First-principles data

- clean (100) face of TiN versus amorphous Si3N4 carrying 4.3 NH2 and 4.3 NH groups per square nanometer, initial uptake of tricarbonyl(2,3-dimethylbutadiene)ruthenium after the inhibitor ethanol (100 Pa; a full layer wherever it stays), precursor supplied at 10 Pa: transition-state theory on rev-vdW-DF2//r²SCAN+rVV10 (no better than guessing on published processes) (remark: this method missed its lab check on sticking probabilities; first steps on ideal surfaces, not a film's selectivity; one patch of a glass that a learned potential made; the limits are for a further step that takes 1 s or no time; the slab has a lower form; this approach missed its lab check on selectivity; uptake on Si3N4 is rough; uptake on TiN(100) is rough) lower bound on log10 of the TiN(100):Si3N4 uptake-rate ratio at 150 °C -16.2, lower bound on log10 of the TiN(100):Si3N4 uptake-rate ratio at 250 °C -16.1, lower bound on log10 of the TiN(100):Si3N4 uptake-rate ratio at 350 °C -16.1, log10(r_TiN(100)/r_Si3N4) upper bound (150 °C) -10.9, log10(r_TiN(100)/r_Si3N4) upper bound (250 °C) -9.3, log10(r_TiN(100)/r_Si3N4) upper bound (350 °C) -8.2